DFT results

r2SCAN run on TiTaRh intermetallic [#63] finished: width of the hyperbolic region = 0.00 eV, mean imaginary part of the interband dielectric function from 800 to 2500 nm = 50
r2SCAN run on Hf4Ni3P8 [P-4m2] finished: width of the hyperbolic region = 0.00 eV, mean imaginary part of the interband dielectric function from 800 to 2500 nm = 43
r2SCAN run on NiPt5Zn6 intermetallic [#10] finished: width of the hyperbolic region = 0.00 eV, mean imaginary part of the interband dielectric function from 800 to 2500 nm = 16
r2SCAN run on Ti3Zn intermetallic [#59] finished: width of the hyperbolic region = 0.00 eV, mean imaginary part of the interband dielectric function from 800 to 2500 nm = 44